- reaction Ru(cod)(CO)3* → Ru(cyclo[CCH2CH2CHCHCH2CH2CH])(CO)3* + H* on Ru(0001), cod: 1,5-cyclooctadiene: RPBE//rev-vdW-DF2 (remark: a ligand is bound by another atom than usual) activation energy (E_a) relative to the adsorbed reactant state 0.68 eV
- HfO2 [P2_1/c, no. 14], baddeleyite, a < b < c, β = 100°, uniaxial strain perpendicular to (100), transverse lattice vectors fixed: r2SCAN (remark: on a k-mesh that may miss the band edges; past the peak, where the crystal may have given way; past the first instability in r2SCAN) calculated band-gap energy at 12.8% tensile elongation 4.04 eV
- amorphous Si3N4 with 4.3 NH2 and 4.3 NH per nm², reaction MoOF4 → MoOF3* + F* (opening one of the surface's Si-N bonds), 1.16 nm² cell, gas at 10 Pa: transition-state theory on rev-vdW-DF2//r2SCAN+rVV10 (remark: this method missed its lab check on sticking probabilities; an electron probably moves on adsorption; its edge-sharing tetrahedra may be unusually reactive; one patch of a glass that a learned potential made; the product can fall back, so it assumes a further step that takes 1 s; the slab has a lower form) log10 of net reaction events per site per second at 150 °C, disregarding competing reactions 1.7, log10 of net reaction events per site per second at 250 °C, disregarding competing reactions 0.3, log10 of net reaction events per site per second at 350 °C, disregarding competing reactions -1.8, log10 of net reaction events per site per second at 450 °C, disregarding competing reactions -3.3
- a-SiO2 slab with 4.1 surface OH per nm², GeH4 adsorbed, A = 1.45 nm², P = 10 Pa: transition-state theory on ωB97M-V//r2SCAN+rVV10 (remark: not checked against measurements; one patch of a glass that a learned potential made; the reference surface relaxed to a lower form; the slab has a lower form) base-10 logarithm of the equilibrium fractional coverage of the intact adsorbate at 250 °C, without reactions -7.4